Calculated properties

DFT (PBE) run on B2 RuAl (space group Pm-3m) finished: DOS near EF (about ±0.2 eV) = 0.801 states/eV per atom, Fermi-surface average of vF = 5.530 10⁵ m/s
r2SCAN meta-GGA run on AuAg9InSn (space group P4mm), neutral Ag vacancy (next to 8 Ag and 4 Au), 24-atom host supercell finished: mean outward NN displacement Δr around the defect = -0.049 Å, maximum displacement of a host atom from its unrelaxed position = 0.077 Å
DFT (PBEsol) run on Zn2Ga3AlO8 (space group R-3m), neutral Zn vacancy, 28-atom cell, from the pure elements finished: formation energy E_f = 6.48 eV
DFT (PBEsol) run on MgCdZn2S4 (space group P3m1) finished: lowest zone-centre optic mode frequency (negative when imaginary) = 37.95 1/cm
AM05 run on NbMo (space group Cmmm) finished: DOS near EF (about ±0.2 eV) = 0.599 states/eV per atom, Fermi-surface average of vF = 7.956 10⁵ m/s
DFT (PBEsol) run on In2AlN3 (space group Cm) finished: computed largest gap near EF = 0.541 eV, computed HOMO-LUMO gap = 0.541 eV
DFT (PBEsol) run on Cd5SeTe4 (space group R3m) finished: cell parameter a = 4.521 Å, lattice constant c = 55.32 Å, density ρ = 5.858 g/cm3, avg. NN distance rNN = 2.748 Å, closest atom–atom distance = 2.634 Å
DFT (PBE) run on fcc La (space group Fm-3m), (001) surface, 5.1 Å film finished: DOS near EF (about ±0.2 eV) = 2.537 states/eV per atom
MACE-MPA-0 (machine-learned potential) run on TaRuSb (space group F-43m), Mn atom occupying a Ru lattice site, 1 in every 8 substituted finished: substitution energy E_sub = 1.07 eV
PBE+rVV10L run on (10-10)-oriented NiAs-type TiS surface, 5.6 Å slab finished: computed Eg = 0.00 eV
DFT (PBE) run on body-centered cubic Ta, vanadium on a lattice site, 1 in every 32 substituted finished: DOS near EF (about ±0.4 eV) = 1.327 states/eV per atom
PET-OMAD-S (machine-learned potential) run on (0001)-oriented beta-Sn3N4 surface, 3.4 Å slab finished: specific surface energy = 0.89 J/m2
DFT-LDA run on (010)-oriented Cd2HgS2Se surface (space group Cm), 4.1 Å slab finished: specific surface energy = 0.37 J/m2
r2SCAN meta-GGA run on ordered Sn0.3Si0.7 (space group Cm), neutral Sn vacancy (site 1 of 3), Sn-rich limit, 30-atom supercell (remark: doubtful) finished: formation energy E_f = 3.19 eV
HSE06@PBE run on (100)-oriented KAlF4 surface (space group I-4m2), 14.6 Å slab finished: computed Eg^dir = 8.343 eV
DFT (PBEsol) run on rutile GeO2, N atom occupying an O lattice site, 1 in every 16 substituted finished: substitution energy E_sub = 4.33 eV
DFT-LDA run on GaSBr (space group Pmmn), two-dimensional structure, 2L finished: EA = 5.30 eV
r2SCAN meta-GGA run on (110)-oriented LiCdPtSn surface (space group F-43m), 9.2 Å slab finished: specific surface energy = 0.72 J/m2
DFT (PBEsol) run on SnPtS4 (space group P2/m), sheet, 1 layer finished: computed Eg^dir = 1.697 eV
PBE+D3(BJ) run on PdZrWS6 (space group Cm), two-dimensional structure, 2L finished: DOS near EF (about ±0.2 eV) = 0.191 states/eV per atom
HSE06@PBE run on (001)-oriented pyrite-type ZnS2 surface, 6.0 Å slab finished: ionization potential = 5.86 eV
DFT (PBE) run on (100)-oriented W2MoSi6 surface (space group C2/m), 3.9 Å slab finished: DOS near EF (about ±0.2 eV) = 1.119 states/eV per atom
PBE0@PBE run on zinc-blende GaP (space group F-43m), (110) surface, 11.7 Å film finished: EA = 3.61 eV [experiment: electron affinity 3.45 eV (single crystal, (110) face, cleaved surface, approximate preliminary value, photoemission)]
DFT (PBEsol) run on MoSSe, neutral Se-on-S antisite in a sheet, 36-atom host supercell finished: z_max − z_min of the atomic positions = 3.413 Å, mean outward NN displacement Δr around the defect = 0.008 Å, maximum displacement of a host atom from its unrelaxed position = 0.046 Å
r2SCAN meta-GGA run on (11-20)-oriented ordered Ga0.5Sc0.5N surface (space group R3m), 9.9 Å slab finished: computed Eg = 2.04 eV
MACE-MPA-0 (machine-learned potential) run on (100)-oriented FeCoNi surface (space group I4mm), 3.7 Å slab finished: specific surface energy = 2.43 J/m2
PET-MAD-S 1.6 (machine-learned potential) run on HfTiVN3 (space group P3m1), neutral Hf vacancy, 24-atom host supercell, chemical potentials taken from the elemental phases finished: formation energy E_f = 2.40 eV
GFN1-xTB (tight binding) run on Sn2PbGeSi8 (space group Cm) finished: modulus of rigidity (Hill average) = 27.76 GPa, Young's modulus (Voigt–Reuss–Hill average) = 73.48 GPa, maximum zone-centre phonon frequency ω_max of the modelled cell = 459.3 1/cm
HSE06@PBE run on InAl3As2P2 (space group C2) finished: computed Eg = 2.21 eV
MACE-MPA-0+D3(BJ) (machine-learned potential) run on CdZnP2S6 (space group C2), neutral P-on-S antisite (site 2 of 3), 30-atom cell, from the pure elements finished: formation energy E_f = 1.75 eV
PBE+D3(BJ) run on In3Sb3SeTe2S6 (space group Cm) (remark: doubtful: the gap is so narrow that the bands may be inverted) finished: directionally averaged hole effective mass (harmonic mean) = 0.445 m₀
r²SCAN+SOC run on Pd (space group Fm-3m), (001) surface, 7.8 Å film finished: specific surface energy = 1.75 J/m2 [experiment: Pd (fcc, Fm-3m): mean surface energy 2.1 J/m²]